First-principles data

Q: What does ωB97M-V//ωB97X-D3(BJ) give for gaseous RuO(OH)2 (name: dihydroxooxoruthenium) (remark: not checked against measurements)?
A: The anion vertical detachment energy is 2.26 eV.

Q: What does PBEsol + Landauer transport give for interstitial oxygen at an asymmetric 70° grain boundary in hexagonal close-packed ruthenium, boundary planes (10 -6 -4 1)/(8 -6 -2 -9) (stability rank 41 (of 137 sites, from the most stable down) by ML interatomic potential, 0.99 solute atoms per nm² of area) (remark: the same calculation in r2SCAN missed its lab check on pure metals' clean boundaries; it moved off that site as it relaxed)?
A: The specific resistance added to the clean boundary's is 0 fΩ m², the specific resistance is 0.762 fΩ m², the mean electron reflection probability (incident from the (10 -6 -4 1) grain) is 51.5 %, the mean electron reflection probability (incident from the (8 -6 -2 -9) grain) is 57.4 % and the Landauer conductance per area is 0.7149 ×10¹⁵ S/m².

Task: estimate the transition-state theory with Eckart tunneling on PW6B95-D3(BJ)//ωB97X-D3(BJ) result for the gas-phase abstraction Ir(EtCp)(cod) + OH → Ir(cyclo[CH2CH2CHCHCH2CHCHCH])(EtCp) + H2O (cod: 1,5-cyclooctadiene) (remark: not checked against measurements; overstated, as the saddle lies below the reactants).
Answer: log10 of the rate constant in cm³ molecule⁻¹ s⁻¹ (100 °C, high-pressure limit) -10.2, log10 of the rate constant in cm³ molecule⁻¹ s⁻¹ (200 °C, high-pressure limit) -10.8, log10 of the rate constant in cm³ molecule⁻¹ s⁻¹ (300 °C, high-pressure limit) -11.2 and log10 of the rate constant in cm³ molecule⁻¹ s⁻¹ (400 °C, high-pressure limit) -11.4

Task: estimate the r²SCAN-D4/SMD//B3LYP-D4 result for Ge–Si bond cleavage in GeH2(SiH3)-SiH3 (SiGe cluster model) by HF with acetic acid in aqueous solution (with 3 extra waters treated explicitly, 1 mol L⁻¹ preassembled etchant, direct pathway involving no adduct) (remark: this method missed its lab check).
Answer: Gibbs energy of the reactant complex relative to the separated reactants (25 °C) 27.7 kJ/mol, Gibbs energy of the transition state relative to the separated reactants (Ge-F forms, Ge-Si breaks and 4 H transfers, 25 °C) 161.4 kJ/mol and Gibbs energy of the product complex relative to the separated reactants (25 °C) 28.1 kJ/mol

Q: What does ωB97X-D3(BJ) give for the gas-phase transition state en route from MoO2Cl2 and HI to the addition product MoO(OH)Cl2I (reaction path with spin multiplicity 1)?
A: The H-I distance (breaking bond) is 1.91 Å, the H-I Mayer bond order (breaking bond) is 0.49, the Mo-I distance (forming bond) is 3.15 Å, the Mo-I Mayer bond order (forming bond) is 0.52, the H-O distance (forming bond) is 1.20 Å and the H-O Mayer bond order (forming bond) is 0.44.

Q: What does harmonic transition-state theory on RPBE//rev-vdW-DF2 give for MoI3* → MoI2* + I* on the Si-terminated tetragonal MoSi2(112) surface?
A: The log10 of the forward rate constant in s⁻¹ (200 °C) is 12.5, the log10 of the forward rate constant in s⁻¹ (300 °C) is 12.4, the log10 of the forward rate constant in s⁻¹ (400 °C) is 12.4 and the log10 of the backward rate constant in s⁻¹ (300 °C, per site at unit coverages) is 8.6.

Q: What does DFT (r2SCAN) give for the Σ9 (221)[1-10] symmetric tilt grain boundary in bcc W (remark: not checked against measurements)?
A: The work of separation is 4.91 J/m².

Q: What does r²SCAN + T-matrix and Boltzmann transport give for a Ge dopant on an Al site (GeAl) in sapphire (aluminium oxide) (charge state +1, free-carrier scattering neglected, defect concentration 1 × 10²⁰ cm⁻³, directionally averaged) (remark: this method missed its lab check on dopants that give free carriers; the defect's scattering is probably a little low)?
A: The lattice thermal conductivity at 300 K (free paths limited by boundaries to 20 nm) is 12.0 W/(m K), the lattice thermal conductivity at 300 K (free paths limited by boundaries to 100 nm) is 19.6 W/(m K) and the lattice thermal conductivity at 300 K (free paths limited by boundaries to 1000 nm) is 28.7 W/(m K).

Task: estimate the PBE0-D3(BJ)//ωB97X-D3(BJ) result for the reactant complex of the gas-phase abstraction Ru(CH2CHCHCH2)(PhEt) + H → Ru(cyclo[C(CHCH3)CHCHCHCHCH])(CH2CHCHCH2) + H2 (doublet; PhEt: ethylbenzene) (remark: not checked against measurements).
Answer: enthalpy at 298 K relative to the separated reactants -80.6 kJ/mol

Task: estimate the r²SCAN ΔSCF on r²SCAN+rVV10 geometries result for an N atom (in C6H16HfN2; bonded to 2 C and Hf, and to Hf of the surface) of the adsorbed product of the step O-H* + O-Hf(NEtMe)3* → (O)2Hf(NEtMe)2* + HNEtMe (earlier: Hf(NEtMe)4 binds at O-H and loses NEtMe as HNEtMe) on hydroxylated monoclinic HfO2(-111) surface (2.3 terminal OH/nm², 2.3 bridging OH/nm²) (θ = 0.76 nm⁻²) (remark: not checked against measurements; the product may have lower forms).
Answer: core-level N 1s binding-energy shift (relative to N bonded to 2 C and Hf in gaseous Hf(NEtMe)4) -0.24 eV, initial-state part of the N 1s shift (relative to N bonded to 2 C and Hf in gaseous Hf(NEtMe)4) 0.74 eV and final-state (screening) part of the N 1s shift (relative to N bonded to 2 C and Hf in gaseous Hf(NEtMe)4) -0.98 eV

Task: estimate the DD-r²SCAN result for an As-on-Ga antisite defect (AsGa) in CuAu-I ordered InGaAs2 (P-4m2, tetragonal) (chemically ordered alloy, most stable configuration at every charge state) (remark: not checked against measurements).
Answer: lowest principal value of the elastic dipole (positive if it expands the crystal) (charge 0) 3.9 eV, middle principal value of the elastic dipole (positive if it expands the crystal) (charge 0) 5.5 eV and highest principal value of the elastic dipole (positive if it expands the crystal) (charge 0) 5.5 eV

Q: What does HSE06 on r²SCAN geometries give for a Ga atom (bonded to 5 O; to 4 O without the defect; 3.25 Å from the defect) at an O vacancy holding one H (charge -1; as H on metal; the missing O was bonded to 2 In and 1 Zn; nearest metals Zn at 1.4 Å, Ga at 1.5 Å, In at 2.4 Å, Zn at 2.9 Å and Zn at 3.5 Å) in amorphous phase of InGaZnO4 (3 K/ps quench) (remark: such values missed their lab check; a learned potential made the glass; metals trap two of the electrons, and in HSE06 such forms are almost never as stable as charge +1)?
A: The quadrupole coupling C_Q of ⁷¹Ga is 12.7 MHz.